First-principles data

Q: What does DFT-r2SCAN give for the beryllium interstitial in Fe2Sr2OSe2F2 [I4/mmm]?
A: The partial atomic volume of a single added Be atom is 16.9 Å³ and the Be-induced change in net cell magnetic moment (one atom added) is 0.00 μB.

Task: estimate the DFT-r2SCAN result for interstitial Be in Sr4Ti3O10 [I4/mmm].
Answer: partial atomic volume of a single added Be atom 13.6 Å³ and Be-induced change in net cell magnetic moment (one atom added) 0.00 μB

Q: What does DFT-r2SCAN give for the beryllium interstitial in V5C2 [C2/c] (remark: with one C atom pushed out of its site)?
A: The partial atomic volume of a single added Be atom is 11.1 Å³.

Task: estimate the DFT-r2SCAN result for the beryllium interstitial in Cr3Si-type Nb3Si.
Answer: partial atomic volume of a single added Be atom 12.9 Å³ and Be-induced change in net cell magnetic moment (one atom added) 0.00 μB

Q: What does DFT-r2SCAN give for the beryllium interstitial in FeThAsN [P4/nmm]?
A: The partial atomic volume of a single added Be atom is -3.1 Å³ and the Be-induced change in net cell magnetic moment (one atom added) is 0.35 μB.

Q: What does DFT-r2SCAN give for the beryllium interstitial in Ru3Ta [P-6m2]?
A: The partial atomic volume of a single added Be atom is 14.1 Å³ and the Be-induced change in net cell magnetic moment (one atom added) is 0.00 μB.

Q: What does DFT-r2SCAN give for the beryllium interstitial in Al10Pd2La [Fmmm]?
A: The partial atomic volume of a single added Be atom is 10.8 Å³ and the Be-induced change in net cell magnetic moment (one atom added) is 0.00 μB.

Q: What does DFT-r2SCAN give for the beryllium interstitial in Nb2Ti3B6 [Cmmm] (remark: with one B atom pushed out of its site)?
A: The partial atomic volume of a single added Be atom is 11.8 Å³.

Q: What does DFT-r2SCAN give for the beryllium interstitial in Cu3Sr6N5 [P42mc] (remark: with one N atom pushed out of its site)?
A: The partial atomic volume of a single added Be atom is 29.6 Å³.

Task: estimate the r2SCAN+rVV10 result for interstitial Be in In8As7P [F-43m].
Answer: partial atomic volume of a single added Be atom 18.6 Å³ and Be-induced change in net cell magnetic moment (one atom added) 0.00 μB

Task: estimate the r2SCAN+U result for the beryllium interstitial in LTO NiLa2O4.
Answer: partial atomic volume of a single added Be atom 8.1 Å³ and Be-induced change in net cell magnetic moment (one atom added) 2 μB

Task: estimate the DFT-r2SCAN result for interstitial Be in Y4CoGa12 [Im-3m].
Answer: partial atomic volume of a single added Be atom 13.4 Å³ and Be-induced change in net cell magnetic moment (one atom added) 0.00 μB

Q: What does DFT-r2SCAN give for the beryllium interstitial in Mg2As2O7·2H2O [P21/c]?
A: The partial atomic volume of a single added Be atom is 10.8 Å³ and the Be-induced change in net cell magnetic moment (one atom added) is 0.00 μB.

Task: estimate the DFT-r2SCAN result for the beryllium interstitial in higher manganese silicide Mn4Si7.
Answer: partial atomic volume of a single added Be atom 8.3 Å³ and Be-induced change in net cell magnetic moment (one atom added) 0.18 μB

Q: What does DFT-r2SCAN give for the beryllium interstitial in CuGe64 [R-3m]?
A: The partial atomic volume of a single added Be atom is 6.4 Å³ and the Be-induced change in net cell magnetic moment (one atom added) is 0.00 μB.

Task: estimate the r2SCAN+rVV10 result for the beryllium interstitial in Sc6Sb5Te [C2/m].
Answer: partial atomic volume of a single added Be atom 5.7 Å³ and Be-induced change in net cell magnetic moment (one atom added) 0.00 μB